Simulation summary

According to HSE06 on r2SCAN geometries, an O atom (bonded to 1 In, 1 Ga and 2 Zn; 3.69 Å from the defect) at interstitial H (charge +1; as a hydroxyl; nearest metals Ga at 2.5 Å, Zn at 2.6 Å, In at 2.7 Å, Zn at 2.8 Å and In at 3.0 Å) in a-InGaZnO (In:Ga:Zn = 2:1:1) (remark: such values missed their lab check; a learned potential made the glass; includes a lasting rearrangement of the glass) has a ¹⁷O QCC (C_Q) of 4.05 MHz.

At the HSE06 on r2SCAN geometries level, an O atom (bonded to 2 Ga and 1 Zn; to 1 In, 1 Ga and 2 Zn without the defect; 3.77 Å from the defect) at interstitial H (charge +1; as a hydroxyl; nearest metals Ga at 2.3 Å, Zn at 2.6 Å, In at 2.8 Å, In at 2.9 Å and In at 3.0 Å) in InGaZnO4 with an amorphous structure (remark: such values missed their lab check; a learned potential made the glass; includes a lasting rearrangement of the glass) shows a ¹⁷O QCC (C_Q) of -4.02 MHz.

At the r2SCAN level, an O atom (bonded to 3 In and 1 Zn; 3.11 Å from the defect) at an O vacancy holding one H (charge +1; as H on metal; the missing O was bonded to 2 In and 1 Ga; nearest metals In at 2.0 Å, In at 2.4 Å, Ga at 2.4 Å, Ga at 3.2 Å and Zn at 3.5 Å) in a-InGaZnO (In:Ga:Zn = 3:1:2) (remark: such values missed their lab check; a learned potential made the glass) shows a ¹⁷O QCC (C_Q) of 4.18 MHz and a quadrupole asymmetry parameter η of 0.29.

According to LAK on r2SCAN geometries, an O atom (bonded to 1 In and 3 Zn; to 1 In and 2 Zn without the defect; 3.13 Å from the defect) at an O vacancy holding one H (charge -1; as H on metal; the missing O was bonded to 4 Zn; nearest metals Zn at 1.3 Å, Zn at 1.7 Å, Zn at 1.7 Å, Zn at 2.8 Å and In at 3.3 Å) in amorphous In-Zn oxide (In:Zn = 1:3) (remark: such values missed their lab check; a learned potential made the glass; it may ionize in a larger cell; metals trap two of the electrons, and in HSE06 such forms are almost never as stable as charge +1; includes a lasting rearrangement of the glass) has a ¹⁷O QCC (C_Q) of 2.03 MHz.

At the r2SCAN with semicore states level, an O atom (bonded to 1 In, 1 Ga and 2 Zn at 1.94 to 2.30 Å) in a-InGaZnO (In:Ga:Zn = 1:3:2) (melt-quench model no. 5, without defects) (remark: such values missed their lab check; a learned potential made the glass; the sign means little, as η is near 1) shows a ¹⁷O QCC (C_Q) of 2.09 MHz.

According to r2SCAN, an O atom (bonded to 2 In and 1 Ga; 2.76 Å from the defect) at an O vacancy holding one H (charge -1; as H on metal; the missing O was bonded to 2 In and 1 Ga; nearest metals In at 1.9 Å, In at 2.1 Å, Ga at 2.9 Å, In at 3.1 Å and Ga at 3.2 Å) in a-InGaZnO (In:Ga:Zn = 4:2:3) (remark: such values missed their lab check; a learned potential made the glass; it may ionize in a larger cell; metals trap two of the electrons, and in HSE06 such forms are almost never as stable as charge +1; includes a lasting rearrangement of the glass) has a ¹⁷O QCC (C_Q) of 4.57 MHz and a quadrupole asymmetry parameter η of 0.28.

At the HSE06 on r2SCAN geometries level, an O atom (bonded to 1 In and 3 Zn; 3.41 Å from the defect) at an O vacancy (charge +2; the missing O was bonded to 1 In and 3 Zn; nearest metals Zn at 2.0 Å, Zn at 2.3 Å, In at 2.4 Å, Zn at 2.6 Å and Zn at 3.3 Å) in amorphous In-Ga-Zn oxide (In:Ga:Zn = 1:1:4) (remark: such values missed their lab check; a learned potential made the glass) shows a ¹⁷O QCC (C_Q) of 2.99 MHz.

According to HSE06 on r2SCAN geometries, an O atom (bonded to 3 In; to 3 In and 1 Zn without the defect; 2.67 Å from the defect) at interstitial H (charge -1; as H on metal; nearest metals In at 1.9 Å, In at 2.0 Å, In at 2.7 Å, In at 2.9 Å and In at 3.4 Å) in amorphous In-Zn oxide (In:Zn = 5:1) (remark: such values missed their lab check; a learned potential made the glass; usually not the lowest form at this charge; includes a lasting rearrangement of the glass; the sign means little, as η is near 1) has a ¹⁷O QCC (C_Q) of 4.37 MHz.

According to LAK on r2SCAN geometries, an O atom (bonded to 4 In; 3.07 Å from the defect) at interstitial H (charge -1; as H on metal; nearest metals In at 1.9 Å, In at 2.2 Å, In at 2.5 Å, In at 3.4 Å and In at 3.6 Å) in a-InGaZnO (In:Ga:Zn = 10:1:1) (remark: such values missed their lab check; a learned potential made the glass; usually not the lowest form at this charge; includes a lasting rearrangement of the glass; the sign means little, as η is near 1) has a ¹⁷O QCC (C_Q) of 1.89 MHz.

At the HSE06 on r2SCAN geometries level, an O atom (bonded to 4 In; 3.94 Å from the defect) at an O vacancy (charge 0; the missing O was bonded to 1 In and 2 Ga; nearest metals Ga at 1.5 Å, In at 1.9 Å, Ga at 2.4 Å, Ga at 2.7 Å and Ga at 3.5 Å) in amorphous indium gallium oxide with an atomic In:Ga ratio of 3:1 (remark: such values missed their lab check; a learned potential made the glass) shows a ¹⁷O QCC (C_Q) of 3.59 MHz.

According to LAK on r2SCAN geometries, an O atom (bonded to 3 Ga; 2.73 Å from the defect) at an O vacancy holding one H (charge -1; as H on metal; the missing O was bonded to 4 Ga; nearest metals Ga at 1.2 Å, Ga at 1.5 Å, Ga at 3.2 Å, Ga at 3.4 Å and Ga at 3.4 Å) in Ga2O3 with an amorphous structure (remark: such values missed their lab check; a learned potential made the glass; metals trap two of the electrons, and in HSE06 such forms are almost never as stable as charge +1) has a ¹⁷O QCC (C_Q) of 6.57 MHz.

At the r2SCAN level, an O atom (bonded to 1 In and 3 Zn; 3.08 Å from the defect) at interstitial H (charge +1; as a hydroxyl; nearest metals Zn at 2.4 Å, Zn at 2.4 Å, In at 2.6 Å, Zn at 2.8 Å and Zn at 2.9 Å) in a-InGaZnO (In:Ga:Zn = 3:1:1) (remark: such values missed their lab check; a learned potential made the glass) shows a ¹⁷O QCC (C_Q) of 1.97 MHz and a quadrupole asymmetry parameter η of 0.22.

According to LAK on r2SCAN geometries, an O atom (bonded to 1 Ga and 2 Zn; to 1 Ga and 3 Zn without the defect; 3.63 Å from the defect) at interstitial H (charge +1; as a hydroxyl; nearest metals Zn at 2.3 Å, Zn at 2.4 Å, Zn at 2.5 Å, Zn at 2.7 Å and Zn at 2.7 Å) in amorphous gallium zinc oxide with an atomic Ga:Zn ratio of 1:5 (remark: such values missed their lab check; a learned potential made the glass; includes a lasting rearrangement of the glass) has a ¹⁷O QCC (C_Q) of 3.77 MHz.

At the r2SCAN with semicore states level, an O atom (bonded to 3 In and 1 Zn at 2.08 to 2.35 Å) in a-InGaZnO (In:Ga:Zn = 5:1:6) (melt-quench model no. 1, without defects) (remark: such values missed their lab check; a learned potential made the glass) shows a ¹⁷O QCC (C_Q) of 3.44 MHz.

At the HSE06 on r2SCAN geometries level, an O atom (bonded to 4 In; 3.52 Å from the defect) at interstitial H (charge -1; as a hydroxyl; nearest metals In at 2.5 Å, Ga at 2.5 Å, In at 2.6 Å, In at 2.6 Å and In at 2.9 Å) in amorphous indium gallium oxide with an atomic In:Ga ratio of 2:1 (remark: such values missed their lab check; a learned potential made the glass; it may ionize in a larger cell; metals trap two of the electrons, and in HSE06 such forms are almost never as stable as charge +1; includes a lasting rearrangement of the glass) shows a ¹⁷O QCC (C_Q) of 3.16 MHz.

At the r2SCAN level, an O atom (bonded to 2 In and 1 Ga; 3.16 Å from the defect) at an O vacancy (charge +2; the missing O was bonded to 1 In and 2 Ga; nearest metals In at 1.9 Å, Ga at 2.0 Å, Ga at 2.1 Å, In at 3.3 Å and In at 3.4 Å) in amorphous indium gallium oxide with an atomic In:Ga ratio of 1:2 (remark: such values missed their lab check; a learned potential made the glass; includes a lasting rearrangement of the glass) shows a ¹⁷O QCC (C_Q) of 5.71 MHz and a quadrupole asymmetry parameter η of 0.09.

According to r2SCAN, an O atom (bonded to 1 In and 2 Ga; 3.72 Å from the defect) at interstitial H (charge +1; as a hydroxyl; nearest metals Ga at 2.4 Å, Ga at 2.7 Å, In at 2.8 Å, Ga at 3.1 Å and Ga at 3.4 Å) in amorphous In-Ga-Zn oxide (In:Ga:Zn = 3:2:1) (remark: such values missed their lab check; a learned potential made the glass) has a ¹⁷O QCC (C_Q) of 5.40 MHz and a quadrupole asymmetry parameter η of 0.23.

According to LAK on r2SCAN geometries, an O atom (bonded to 3 In; 3.99 Å from the defect) at an O vacancy holding one H (charge +1; as H on metal; the missing O was bonded to 3 In and 1 Ga; nearest metals Ga at 1.9 Å, In at 2.2 Å, In at 2.4 Å, In at 2.5 Å and Ga at 3.4 Å) in a-InGaZnO (In:Ga:Zn = 2:1:2) (remark: such values missed their lab check; a learned potential made the glass) has a ¹⁷O QCC (C_Q) of 5.98 MHz.

At the LAK on r2SCAN geometries level, an O atom (bonded to 1 In, 2 Ga and 1 Zn at 1.85 to 2.24 Å) (the lower in coupling of 2 such) in a-InGaZnO (In:Ga:Zn = 1:2:1) (melt-quench model no. 1, without defects) (remark: such values missed their lab check; a learned potential made the glass) shows a ¹⁷O QCC (C_Q) of -2.16 MHz.

At the r2SCAN level, an O atom (bonded to 3 Ga; 3.28 Å from the defect) at an O vacancy holding two H (charge 0; as two H on metals; the missing O was bonded to 3 Ga; nearest metals Ga at 2.0 Å, Ga at 2.0 Å, Ga at 2.5 Å, Ga at 3.2 Å and Ga at 3.6 Å) in amorphous indium gallium oxide with an atomic In:Ga ratio of 1:5 (remark: such values missed their lab check; a learned potential made the glass) shows a ¹⁷O QCC (C_Q) of 4.36 MHz and a quadrupole asymmetry parameter η of 0.44.

According to LAK on r2SCAN geometries, an O atom (bonded to 1 In, 1 Ga and 1 Zn; 2.85 Å from the defect) at an O vacancy holding one H (charge +1; as H on metal; the missing O was bonded to 1 In, 1 Ga and 1 Zn; nearest metals Ga at 1.6 Å, In at 2.1 Å, Zn at 2.4 Å, Zn at 3.2 Å and Zn at 3.3 Å) in a-InGaZnO (In:Ga:Zn = 1:1:2) (remark: such values missed their lab check; a learned potential made the glass) has a ¹⁷O QCC (C_Q) of 5.31 MHz.

According to HSE06 on r2SCAN geometries, an O atom (bonded to 3 In and 1 Zn; 2.88 Å from the defect) at interstitial H (charge +1; as a hydroxyl; nearest metals Zn at 2.2 Å, Zn at 2.3 Å, In at 2.7 Å, In at 2.7 Å and In at 2.8 Å) in a-InGaZnO (In:Ga:Zn = 4:1:1) (remark: such values missed their lab check; a learned potential made the glass; includes a lasting rearrangement of the glass; the sign means little, as η is near 1) has a ¹⁷O QCC (C_Q) of 2.06 MHz.

According to HSE06 on r2SCAN geometries, an O atom (bonded to 4 In at 2.10 to 2.26 Å) in amorphous In-Zn oxide (In:Zn = 1:1) (defect-free, quenched sample 4) (remark: such values missed their lab check; a learned potential made the glass) has a ¹⁷O QCC (C_Q) of 2.73 MHz.

According to LAK on r2SCAN geometries, an O atom (neighbours Ga at 1.76 Å (which has 3 O), In at 2.08 Å (5 O), Zn at 2.11 Å (4 O); 3.23 Å from the defect) at an O vacancy (charge +2; the missing O was bonded to 2 Ga and 2 Zn; nearest metals Zn at 2.4 Å, Ga at 2.4 Å, Zn at 2.5 Å, Ga at 3.0 Å and Zn at 3.1 Å) in a-InGaZnO (In:Ga:Zn = 1:3:6) (remark: such values missed their lab check; a learned potential made the glass) has a ¹⁷O QCC (C_Q) of 4.10 MHz and a quadrupole asymmetry parameter η of 0.72.